Calculated properties

[r2SCAN with HSE06 band edges] ReSi/Si(100) stack, with Zr segregated at the interface (remark: this method failed its lab check): n-type SBH = 0.68 eV, p-type SBH = 0.44 eV
[r2SCAN+rVV10 with HSE06 band edges] Ni(111) on V2O5(001) (shcherbinaite structure): n-type SBH = 0.52 eV